- Pt5P2 in C2/c, r2SCAN structure, axes b < c < a: LAK + Boltzmann transport with a constant mean free path (remark: the same calculation in r2SCAN missed its lab check; a component's sign depends on the scattering that is assumed) ordinary weak-field Hall coefficient at 295 K (negative if electron-like) (averaged over directions) 0.614 ×10⁻¹⁰ m³/C
- (NH$_{2}$ + H)/AlN(10-10) at full coverage (one NH$_{2}$ atop each surface Al, one H atop each surface N), band of the wag of NH2 bonded to Al (3 modes per cell) at the reacting site after the step N-H* + MoO2Cl2 → N-MoO2Cl* + HCl, 0.9 nm² per periodic cell: r²SCAN+rVV10 (remark: the product may have lower forms; less sure, as it couples to atoms that were held) harmonic wavenumber of the band's lowest mode 637 cm-1, harmonic wavenumber of the band's highest mode 678 cm-1, harmonic wavenumber (as seen by a field normal to the surface) 640 cm-1, harmonic wavenumber (as seen by a field parallel to the surface) 656 cm-1
- cubic BAs in F-43m, Na on B's site: HSE06 hybrid DFT transition level above valence band (-1/-2) 1.46 eV, transition level below conduction band (-1/-2) 0.37 eV
- iridium (Ir) in Fm-3m, free-standing 1.11 nm thick (111) film, slab of 5 atomic layers, ordered F adlayer (7.8 atoms/nm²) on the top surface, 300 K, transport along [1-21]: RPBE on rescaled r²SCAN geometries (remark: not checked against measurements) ballistic conductance per width 21.3 G₀/nm, ballistic conductance per cross-sectional area 1.47 ×10¹⁵ S/m², ratio to the bulk's ballistic conductance per area 0.746, ratio to the bulk's conductivity (at the same constant relaxation time) 0.550, ratio to the clean film's ballistic conductance (along the same crystal direction) 0.852
- 2×1-reconstructed Si$_{0.5}$Ge$_{0.5}$(100) surface, one Cl per dimer atom, after 1.6 Cl per square nanometre are replaced by F, reaction Cl(surface) + 1/2 F2(g) → F(surface) + 1/2 Cl2(g), 1.23 nm² slab cell: HSE06//r²SCAN+rVV10 (remark: r2SCAN+rVV10 missed its lab check on metals; one random arrangement of the alloy) mean reaction energy (from zero up to this coverage) -2.13 eV
- Al(N(CH3)2)(Me-amd) adsorbed on Al-terminated RuAl(100), Me-amd: N,N'-dimethylacetamidinate: r²SCAN+rVV10//rev-vdW-DF2 (remark: the same calculation in rev-vdW-DF2 missed its lab check) formation energy (against Al(s), CH4(g), NH3(g) and H2(g)) 4.26 eV
- amorphous In-Ga-Zn oxide (In:Ga:Zn = 2:1:3), O atom (bonded to 3 In and 1 Zn; 2.80 Å from the defect) at an O vacancy holding one H (charge +1; as H on metal; the missing O was bonded to 2 In and 1 Zn; nearest metals Zn at 1.8 Å, In at 2.0 Å, In at 2.3 Å, In at 3.3 Å and Zn at 3.5 Å): HSE06 on r²SCAN geometries (remark: such values missed their lab check; a learned potential made the glass) quadrupole coupling C_Q of ¹⁷O 1.92 MHz
- a-SiO$_{2}$ surface at a coverage of 4.1 OH/nm², band of the wag of CH2 bonded to two C (one mode per cell) at the reacting site after the step O-H* + Si(nPr)Cl3 → O-Si(nPr)Cl2* + HCl, 1.5 nm² per periodic cell: rev-vdW-DF2 (remark: not checked against measurements; one small patch, and a learned potential made the glass; the product may have lower forms) infrared intensity (per cell, field normal to the surface) 0.8 km/mol
- one Au atom on free-standing monolayer 1H-MoSe2 with one Se vacancy in the upper face, where it lands from above, in a periodic sheet of 80 atoms: r²SCAN+rVV10 highest filled level relative to the vacuum (on the atom's side) -4.70 eV, lowest empty level relative to the vacuum (on the atom's side) -4.40 eV
- interstitial O in a stack of amorphous HfO2 between Pt(111) electrodes, 2.9 Å inside the electrode from interface 1, 9.9×10¹³ per cm²: LAK (remark: one site in one model; run without spin) Bader charge of the O atom -0.86 e
- isolated neutral Rb–Ir diatomic system, lowest-lying state found, unrestricted orbitals: scalar-relativistic LDA (remark: unlike r2SCAN's) net number of unpaired spins (2 Å apart) 0.00
- (010) slab in vacuum with 12 cation layers cleaved from bulk θ-Al$_{2}$O$_{3}$ (space group C2/m), bare slab, Miller indices for a 11.8 × 2.9 × 5.6 Å cell: one-shot HSE06 on r²SCAN+rVV10 orbitals and geometries (remark: this method missed its lab check; the k-mesh can miss a band edge) ionisation energy (from the bulk band edge, face with the higher vacuum level) 8.50 eV, ionisation energy (from the bulk band edge, face with the lower vacuum level) 8.37 eV
- Hg$_{3}$Y in P6$_{3}$/mmc, cell and coordinates from the r²SCAN meta-GGA: HSE06 + Boltzmann transport with a constant mean free path (remark: the same calculation in r2SCAN missed its lab check; the mean Hall coefficient's sign depends on the scattering that is assumed) ordinary weak-field Hall coefficient at 295 K (negative if electron-like) (field along a) -1.10 ×10⁻¹⁰ m³/C, ordinary weak-field Hall coefficient at 295 K (negative if electron-like) (field along c) 3.45 ×10⁻¹⁰ m³/C, ordinary weak-field Hall coefficient at 295 K (negative if electron-like) (averaged over directions) 0.415 ×10⁻¹⁰ m³/C
- substitutional Al on the Ta site in amorphous Ni$_{50}$Ta$_{50}$, mean across local environments, one per site: r2SCAN meta-GGA (remark: not checked against measurements; a learned potential made the glass; only 2 sites gave a value; sites were chosen for an easy hop of the host's atom) binding energy to a neighbouring Ta vacancy (positive if they attract) -0.03 eV, barrier to hop into a neighbouring Ta vacancy 0.35 eV
- otherwise H-passivated (110) surface of Ge, band of the twist of SiH2 bonded to Ge and Si (mixed with the rock of SiH3 bonded to Si; one mode per cell) at the reacting site after the step Si2H6(g) → Si2H5* + H* (at two bonded surface atoms (bare Ge and bare Ge)), 1.4 nm² per periodic cell: DFT (PBEsol) (remark: not checked against measurements; the product may have lower forms) infrared intensity (per cell, field normal to the surface) 1.2 km/mol
- β-Ga2O3 in C2/m, Se on O's site, on the 4i site with 3 Ga neighbours at a mean 1.91 Å: DD-RSH-CAM (remark: the host's gap may be too wide) transition level above valence band (+4/+2) 2.32 eV, transition level below conduction band (+4/+2) 3.43 eV, transition level above valence band (+2/0) 2.73 eV, transition level below conduction band (+2/0) 3.02 eV